{"formula": "CsIn2Al2Sb3Te2", "sg": "P-4m2, no. 115", "xc": "r²SCAN+rVV10", "magnetic moment per atom [μ_B/atom]": 0.0}
{"formula": "Y2MgCo2", "sg": "Immm", "xc": "r2SCAN", "formation energy of the most stable exchange antisite pair [eV]": 1.04}
{"formula": "Hf2Ta2C3", "sg": "C2/m, no. 12", "xc": "r2SCAN", "calculated bandgap energy [eV]": 0.0}
{"formula": "HgPt4Te3", "sg": "R-3m", "xc": "r2SCAN", "calculated bandgap energy [eV]": 0.0}